{"formula": "VMn2GaO6", "sg": "R3", "xc": "r2SCAN meta-GGA", "density of states within about 0.2 eV of the Fermi level [states/eV per atom]": 0.244, "spin polarisation near the Fermi level [%]": 100, "largest spin moment on one atom [μB]": 4.140}
{"formula": "MoCr4Al", "sg": "F-43m", "case": "+0.75% uniaxial strain along [110]", "xc": "MS1", "density of states within about 0.2 eV of the Fermi level [states/eV per atom]": 0.519, "energy relative to the unstrained cell [meV/atom]": 0.580, "uniaxial stress, positive in tension [GPa]": 2.006}
{"formula": "Zr4AlSiC2", "sg": "P-6m2", "case": "lattice fixed to that of Zr4GaSiC2", "xc": "r2SCAN meta-GGA", "density of states within about 0.2 eV of the Fermi level [states/eV per atom]": 0.368}
{"formula": "TiTa2Mo5", "sg": "I4/mmm", "xc": "revTPSS", "density of states within about 0.2 eV of the Fermi level [states/eV per atom]": 0.784}
{"formula": "V2CoNiSi2", "sg": "P-4m2", "case": "(001) biaxial strain, ε_∥ = +1%, ε_⊥ = 0", "xc": "GGA-PBEsol", "density of states within about 0.2 eV of the Fermi level [states/eV per atom]": 1.088, "largest spin moment on one atom [μB]": 0.237, "energy relative to the unstrained cell [meV/atom]": 3.455, "mean in-plane stress, positive in tension [GPa]": 4.256}
{"formula": "RuCoNi", "sg": "P3m1", "xc": "DFT-LDA", "density of states within about 0.2 eV of the Fermi level [states/eV per atom]": 1.244, "spin polarisation near the Fermi level [%]": -30.61, "largest spin moment on one atom [μB]": 1.681}
{"formula": "PdAu6Al", "sg": "I4/mmm", "xc": "r2SCAN+D3(BJ)-ATM", "density of states within about 0.2 eV of the Fermi level [states/eV per atom]": 0.279}
{"formula": "Nb2V3Fe", "sg": "R-3m", "case": "under biaxial strain of +0.8% in the (0001) plane", "xc": "GGA-PBEsol", "density of states within about 0.2 eV of the Fermi level [states/eV per atom]": 0.932, "energy relative to the unstrained cell [meV/atom]": 1.382, "mean in-plane stress, positive in tension [GPa]": 2.090}
{"formula": "TaTiW4", "sg": "C2/m", "case": "[010] axis strained uniaxially by +1.6%", "xc": "GGA-PBEsol", "density of states within about 0.2 eV of the Fermi level [states/eV per atom]": 0.685, "energy relative to the unstrained cell [meV/atom]": 3.814, "uniaxial stress, positive in tension [GPa]": 4.745}
{"formula": "Ti2MoCu", "sg": "Fm-3m", "xc": "r2SCAN meta-GGA", "density of states within about 0.2 eV of the Fermi level [states/eV per atom]": 0.759, "mean Fermi velocity [10⁵ m/s]": 3.756}
{"formula": "Hf2ZrVN4", "sg": "Pmmm", "case": "at 3 GPa", "xc": "GGA-PBEsol", "remark": "doubtful: the run may have ended in a false, metastable or unconverged electronic or spin state", "density of states within about 0.2 eV of the Fermi level [states/eV per atom]": 0.483, "largest spin moment on one atom [μB]": 0.000}
{"formula": "EuNiSi3", "sg": "I4mm", "case": "lattice fixed to that of EuNiGe3", "xc": "r2SCAN meta-GGA", "density of states within about 0.2 eV of the Fermi level [states/eV per atom]": 0.560, "spin polarisation near the Fermi level [%]": 44.59, "largest spin moment on one atom [μB]": 6.412}
{"formula": "Sc2PdSi2", "sg": "C2/m", "xc": "optB86b-vdW", "remark": "doubtful: the average over energy may be far from the value at the Fermi level itself, and can even change the other way", "density of states within about 0.2 eV of the Fermi level [states/eV per atom]": 0.725}
{"formula": "BaRh2Sn", "sg": "P63/mmc", "case": "-3% biaxial strain in the (10-10) plane", "xc": "r2SCAN meta-GGA", "density of states within about 0.2 eV of the Fermi level [states/eV per atom]": 0.600, "energy relative to the unstrained cell [meV/atom]": 17.09, "mean in-plane stress, positive in tension [GPa]": -3.776}
{"formula": "Ni4Pd3In3", "sg": "P2/m", "case": "lattice fixed to that of Ni4Cu3In3", "xc": "r2SCAN meta-GGA", "density of states within about 0.2 eV of the Fermi level [states/eV per atom]": 0.606}
{"formula": "germanium", "expt.": "shear modulus = 55 GPa (polycrystal, 298 K), Young's modulus = 129 GPa, C11 = 128.5 GPa (300 K), C12 = 47.9 GPa (diamond, single crystal), C44 = 67 GPa (cubic, single crystal, 298 K, adiabatic)", "xc": "GGA-PBEsol", "density of states within about 0.2 eV of the Fermi level [states/eV per atom]": 0.019, "shear modulus (Hill average) [GPa]": 47.20, "Young's modulus (Hill average) [GPa]": 115.1, "elastic constant C11 [GPa]": 115.0, "elastic constant C12 [GPa]": 45.08, "elastic constant C44 [GPa]": 57.72}
{"formula": "TaTiCo6", "sg": "Pmm2", "case": "+2% biaxial strain in the (001) plane", "xc": "GGA-PBEsol", "density of states within about 0.2 eV of the Fermi level [states/eV per atom]": 1.229, "spin polarisation near the Fermi level [%]": -48.93, "largest spin moment on one atom [μB]": 0.959, "energy relative to the unstrained cell [meV/atom]": 10.85, "mean in-plane stress, positive in tension [GPa]": 7.169}
{"formula": "NbMoGa6", "sg": "P4/mmm", "case": "on the lattice of NbMoAl6", "xc": "r2SCAN meta-GGA", "density of states within about 0.2 eV of the Fermi level [states/eV per atom]": 0.165, "spin polarisation near the Fermi level [%]": 48.95, "shear modulus (Hill average) [GPa]": 86.67, "Young's modulus (Hill average) [GPa]": 215.9, "elastic constant C11 [GPa]": 229.9, "elastic constant C12 [GPa]": 121.2}
{"formula": "TiCoSi", "sg": "P-62m", "case": "under biaxial strain of -1.5% in the (10-10) plane", "xc": "TM", "density of states within about 0.2 eV of the Fermi level [states/eV per atom]": 0.717}
{"formula": "LaYSbBi", "sg": "R3m", "case": "[11-20] axis strained uniaxially by +2%", "xc": "BEEF-vdW", "density of states within about 0.2 eV of the Fermi level [states/eV per atom]": 0.147}
{"formula": "Zr2Ta2NbRu", "sg": "C2/m", "xc": "v2-sregTM", "density of states within about 0.2 eV of the Fermi level [states/eV per atom]": 0.816}
{"formula": "TaRh2Al", "sg": "P4/mmm", "xc": "r2SCAN meta-GGA", "density of states within about 0.2 eV of the Fermi level [states/eV per atom]": 0.475, "mean Fermi velocity [10⁵ m/s]": 6.243}
{"formula": "cubic SrVO3", "sg": "Pm-3m", "xc": "SCAN", "density of states within about 0.2 eV of the Fermi level [states/eV per atom]": 0.291, "spin polarisation near the Fermi level [%]": 87.29}
{"formula": "Ni2CuSn4", "sg": "R-3m", "xc": "GGA-PBEsol", "density of states within about 0.2 eV of the Fermi level [states/eV per atom]": 0.350, "shear modulus (Hill average) [GPa]": 46.69, "Young's modulus (Hill average) [GPa]": 121.6, "elastic constant C11 [GPa]": 155.9, "elastic constant C12 [GPa]": 78.11, "elastic constant C13 [GPa]": 70.82}